Calculated properties

According to r²SCAN with HSE06 band edges, interstitial H in Hg2P2O7·2H2O (P-1) has an unpaired electron number in the q = +1 state of 0.00, an unpaired electron number in the q = 0 state of 1 and an unpaired electron number in the q = -1 state of 0.00. At the r²SCAN+rVV10 with HSE06 band edges level, a substitutional Ta impurity at the Hf site (Ta_{Hf}) in 1T-hafnium(IV) sulfide (P3̄m1) shows an unpaired electron number in the q = -1 state of 2. According to r²SCAN with HSE06 band edges, interstitial H (Hᵢ) in monoclinic Au₂ZnF₈ (P2₁/c) has an unpaired electron number in the q = -1 state of 2. According to r²SCAN with HSE06 band edges, interstitial Al in GaAlN2 (Pmc21) has an unpaired electron number in the q = -1 state of 0.00. According to r²SCAN with HSE06 band edges, Sr vacancy in Sr5Ti2N6 (C2/c) (site 8f at 0.04 0.24 0.0) has an unpaired electron number in the q = +1 state of 1, an unpaired electron number in the q = 0 state of 0.00 and an unpaired electron number in the q = -2 state of 0.00. At the r²SCAN with HSE06 band edges level, the N self-interstitial (Nᵢ) in monoclinic Ca₄GeN₄ (P2₁/c) (remark: further charges may be stable) shows an unpaired electron number in the q = +3 state of 0.00. According to r²SCAN with HSE06 band edges, a W antisite on the Sc site (W_{Sc}) in rhombohedral WSc₆O₁₂ (R3̄) has an unpaired electron number in the q = -3 state of 2. At the r²SCAN with HSE06 band edges level, Ge vacancy in rutile GeO2 (P42/mnm) shows an unpaired electron number in the q = +2 state of 2, an unpaired electron number in the q = +1 state of 1, an unpaired electron number in the q = 0 state of 0.00, an unpaired electron number in the q = -2 state of 2, an unpaired electron number in the q = -3 state of 1 and an unpaired electron number in the q = -4 state of 0.00. According to r²SCAN with HSE06 band edges, a substitutional N impurity at the P site (N_{P}) in marcasite-type iron diphosphide (Pnnm) has an unpaired electron number in the q = +2 state of 2. At the r²SCAN with HSE06 band edges level, a substitutional Ta impurity at the Mo site (Ta_{Mo}) in orthorhombic molybdic oxide (MoO₃) (Pna2₁) shows an unpaired electron number in the q = +3 state of 2. According to r²SCAN with HSE06 band edges, the B self-interstitial (Bᵢ) in tetragonal lithium metaborate (remark: further charges may be stable) has an unpaired electron number in the q = -2 state of 1. According to r²SCAN with HSE06 band edges, a substitutional Co impurity at the Mg site (Co_{Mg}) in trigonal MgGeTeO₆ (P3̄1c) has an unpaired electron number in the q = +3 state of 2.